Computed values

We ran r²SCAN on Al₁₄Ni₈₀P₆ glass (remark: a learned potential made the glass; some cells are partly ordered) and found that its specific heat capacity in the harmonic approximation at 500 K is 0.457 J g⁻¹ K⁻¹ and its specific heat capacity in the harmonic approximation at 600 K is 0.462 J g⁻¹ K⁻¹.
We ran r²SCAN on amorphous Fe70B18Mo12 (remark: a learned potential made the glass) and found that its specific heat capacity in the harmonic approximation at 100 K is 0.213 J g⁻¹ K⁻¹, its specific heat capacity in the harmonic approximation at 150 K is 0.303 J g⁻¹ K⁻¹, its specific heat capacity in the harmonic approximation at 200 K is 0.357 J g⁻¹ K⁻¹, its specific heat capacity in the harmonic approximation at 250 K is 0.390 J g⁻¹ K⁻¹, its specific heat capacity in the harmonic approximation at 300 K is 0.412 J g⁻¹ K⁻¹ and its specific heat capacity in the harmonic approximation at 400 K is 0.436 J g⁻¹ K⁻¹.